Computed values

When the reaction Mo(CH2CHCH2)Cp(CO)2* → Mo(CH2CHCH2)Cp(CO)* + CO* on Mo(110) precovered with 1.7 (Cp) per nm² (supercell area of 1.75 nm²) is calculated with harmonic transition-state theory on r2SCAN+rVV10//rev-vdW-DF2 (remark: the same calculation in rev-vdW-DF2 missed its lab check on clean surfaces' barriers; may be too fast, as any rise to the separated fragments isn't counted), the log10(s_r) at 300 °C, with s_r the reactive sticking coefficient without blocking by the layer is 0.0.

We ran harmonic transition-state theory on r2SCAN+rVV10//rev-vdW-DF2 on the surface reaction Rh(CH2CHCH2)3_ads → Rh(CH2CHCH2)2_ads + CH2CHCH2_ads on Rh(111) with a H precoverage of 12.7 × 10¹⁴ atoms/cm² (supercell area of 1.57 nm²) (remark: the same calculation in rev-vdW-DF2 missed its lab check on clean surfaces' barriers; any barrier to entering the layer is left out; DFT didn't follow the whole path; the slab's lower magnetic state isn't used; may be too fast, as any rise to the separated fragments isn't counted) and found that its log10(s_r) at 300 °C, with s_r the reactive sticking coefficient without blocking by the layer is 0.0.

When the reaction O2* → 2 O* on Ru(0001) precovered with 1.3 chd per nm² (1.59 nm² cell, chd: 1,3-cyclohexadiene) is calculated with harmonic transition-state theory on RPBE//rev-vdW-DF2 (remark: the search may have missed a lower arrangement of the layer; any barrier to entering the layer is left out; the saddle is mainly another motion than the bond's breaking), the log10(s_r) at 300 °C, with s_r the reactive sticking coefficient without blocking by the layer is 0.0.